Simulation summary

Formula, Case, Method, Hirshfeld charge on the Mo atom [e], Least positive Hirshfeld charge on one F atom [e], Most positive Hirshfeld charge on one F atom [e], Hirshfeld charge on the diisopropylamido ligand [e], Hirshfeld spin population on the Mo atom, Lowest Hirshfeld spin population on one F atom
gaseous MoF5(NiPr2)⁻, "doublet, anion of: (diisopropylamido)pentafluoromolybdenum", ωB97X-D3(BJ), 0.85, -0.38, -0.29, -0.29, 0.84, 0.02